DFT results

tetragonal (P42/nmc) ZrO2 with Sn on 6.25% of the cation sites, clamped to the polar phase's (111) plane at -2% biaxial strain, in its own lowest orientation, one quasi-random Zr30Sn2O64 cell / DFT-LDA (remark: not checked against measurements) / one third of the trace of the optical dielectric tensor 5.55
AlN (10-10) face with all top aluminum sites singly occupied by NH2 and all top nitrogen sites singly occupied by hydrogen, Al atom (bonded to 3 C, and to N of the surface) of intact adsorbed AlMe3, adsorption density 1.08 nm⁻² / PBEsol ΔSCF on r²SCAN+rVV10 geometries (remark: not checked against measurements) / Al 2p3/2 XPS binding energy relative to that of Al with 3 C neighbours in trimethylaluminium vapour -3.16 eV
amorphous In-Ga-Zn-O (In:Ga:Zn = 10:1:1), In atom (bonded to 5 O; 3.50 Å from the defect) at an O vacancy with one H 2.5 Å away (charge -1; as H on metal; the missing O was bonded to 2 In and 1 Ga; the metals nearest to the vacant site are In at 1.4 Å, Ga at 1.6 Å, In at 2.2 Å, In at 3.2 Å and In at 3.5 Å) / r²SCAN (remark: not checked against measurements; a learned potential made the glass; metals trap two of the electrons, and in HSE06 such forms are almost never as stable as charge +1; without the cell's charged background, about 0.2 eV higher per unit of positive charge; with the core hole its sign may differ) / initial-state ΔBE(In 1s) vs. the In mean in the defect-free film 0.09 eV / In 1s BE shift (initial state only, same atom, defective minus pristine) 0.03 eV
Al(CH3)2 adsorbed on Al/Sc-terminated Al3Sc(111) precovered with 8.6 Br per nm², 1.16 nm² cell / r²SCAN+rVV10//rev-vdW-DF2 (remark: the same calculation in rev-vdW-DF2 missed its lab check on clean surfaces; the layer rearranges into a higher form than its reference, and a lower one may exist; an adsorbed state may be short-lived; it binds differently on the clean surface) / change in adsorption energy relative to the clean surface (positive = weaker binding) 0.42 eV
CoCp2 adsorbed on bare Cu2O(111), coverage 0.81 per nm², intact / ωB97M-V//r²SCAN+rVV10 (remark: not checked against measurements; partly dissociated, with a bond stretched by over 18%; a dense layer's value rather than a lone molecule's; the surface is metastable, as it has a lower form) / adsorption energy, negative when adsorption is favourable -1.69 eV
amorphous In-Ga oxide (In:Ga = 3:1), O atom (bonded to 3 In and 1 Ga; 2.88 Å from the defect) at interstitial H (charge +1; as a hydroxyl; nearest metals Ga at 2.4 Å, In at 2.6 Å, In at 2.7 Å, In at 2.8 Å and In at 3.1 Å) / LAK on r²SCAN geometries (remark: such values missed their lab check; a learned potential made the glass; the sign means little, as η is near 1) / C_Q(¹⁷O) -2.29 MHz
amorphous indium-zinc oxide (1:2 In:Zn), Zn atom (bonded to 3 O; to 4 O without the defect; 2.74 Å from the defect) at interstitial H (charge -1; as a hydroxyl; nearest metals Zn at 2.2 Å, In at 2.5 Å, Zn at 2.5 Å, Zn at 2.6 Å and Zn at 2.7 Å) / r²SCAN (remark: not checked against measurements; a learned potential made the glass; it may ionize in a larger cell; metals trap two of the electrons, and in HSE06 such forms are almost never as stable as charge +1; includes a lasting rearrangement of the glass; without the cell's charged background, about 0.2 eV higher per unit of positive charge; with the core hole its sign may differ) / initial-state ΔBE(Zn 1s) vs. the Zn mean in the defect-free film 0.44 eV / Zn 1s BE shift (initial state only, same atom, defective minus pristine) 0.46 eV
OH-terminated α-cristobalite SiO2(101) with 4.9 OH nm⁻² as single silanols, reaction O-H* + TiCp(NMe2)3 → O-Ti(C5H5)(NMe2)2* + HNMe2 (first ligand exchange), simulation box cross-sectional area: 1.63 nm2 / HSE06-D3(BJ)//r²SCAN+rVV10 (remark: not checked against measurements; includes a rearrangement after desorption) / gaseous product desorption energy -0.38 eV
amorphous indium-gallium oxide (2:1 In:Ga), O atom (bonded to 3 Ga; 3.45 Å from the defect) at an O vacancy (charge +2; the missing O was bonded to 3 Ga; nearest metals Ga at 2.2 Å, Ga at 2.5 Å, Ga at 2.6 Å, Ga at 2.8 Å and Ga at 3.1 Å) / LAK on r²SCAN geometries (remark: such values missed their lab check; a learned potential made the glass; the structure isn't a minimum in HSE06) / C_Q(¹⁷O) 6.25 MHz
cubic SrTiO3 (space group Pm-3m), Mo on Sr's site / DD-RSH-CAM (remark: a further charge may be stable) / highest thermodynamically stable charge state 4 e / lowest charge state that is stable 0.00 e
single cobalt adatom on copper (100) subjected to 3% in-plane biaxial compression / r²SCAN+rVV10 (remark: not checked against measurements) / surface migration energy by the hopping mechanism, easiest direction 0.559 eV / barrier for replacement of a surface-layer atom by the adatom (exchange process) 1.168 eV
C54 TiSi2(001)/wurtzite AlN(000-1) (N-terminated) coincidence interface with Cl at a substitutional Ti site, a single solute atom per 0.79 nm², 4:9 in-plane cell ratio, misoriented by 0.1°, AlN strained 2.5%/1.9%, shortest axis taken as a and longest as c / r²SCAN (remark: not checked against measurements; an idealized interface, with no sites tried inside the AlN; the solute relaxes over 1 Å off that site) / E_seg at the most stable segregation site, relative to a substitutional site in bulk TiSi2 (negative if bound) -3.04 eV
amorphous indium-gallium oxide (1:5 In:Ga), O atom (neighbours Ga at 1.87 Å (which has 5 O), Ga at 1.95 Å (6 O), Ga at 2.06 Å (6 O), Ga at 2.09 Å (5 O)), sample 2, generated by quenching, no defect introduced, smeared by 1 eV, energy axis anchored to the peak position measured for ZnO / r²SCAN with a full core hole (remark: not checked against measurements; a learned potential made the glass) / absolute height of the 1st of 2 peaks in the oxygen K-edge absorption spectrum 1.20 Mb / O K-edge XAS peak cross-section (peak 2 of 2) 0.98 Mb
ordered Hf0.5Zr0.5O2 (space group Pc), Y_{Zr}-Al_{Zr} complex, polar orthorhombic phase, Hf and Zr in alternate (001) planes, charge -1, spin 1/2, about C1 symmetry, nucleus: Al with 6 O at 1.91 to 2.01 Å, part of the defect, 1.91 Å from the atom with the most spin / r²SCAN on HSE06 geometries (remark: this charge is never the stable one) / e²qQ/h of ²⁷Al -3.95 MHz / atomic spin population (Voronoi partitioning) -0.010 electrons
alpha-GaN, V_{N}-Al_{Ga} complex, N↑ − N↓ equivalent to 0 μB at q = +3 and 1 μB at q = +2 / HSE06 + one-dimensional multiphonon theory (remark: one charge is never the lowest (negative U); the pair isn't bound at some charges; from an extrapolated curve; other routes probably dominate; such values missed their lab check badly, and real capture can be far faster) / electron trapping cross-section at 300 K, direct multiphonon mechanism, trap charge +3 before capture 1.2e-19 cm² / electron trapping cross-section at 150 K, direct multiphonon mechanism, trap charge +3 before capture 5.6e-21 cm² / electron trapping cross-section at 450 K, direct multiphonon mechanism, trap charge +3 before capture 1.8e-18 cm² / direct multiphonon rate coefficient for electron capture at T = 300 K into the defect with initial charge q = +3 3.2e-12 cm³/s / thermal activation energy of σn near 300 K, electron capture at q = +3 0.16 eV
CH3OH adsorbed on Mo(110) precovered with 7.1 CO per nm², 1.12 nm² cell / rev-vdW-DF2 / net atoms-in-molecules (AIM) charge of the adsorbate 0.07 e / change in surface work function after adsorption -0.59 eV / highest unscaled harmonic adsorbate frequency ω_max 3108 cm^-1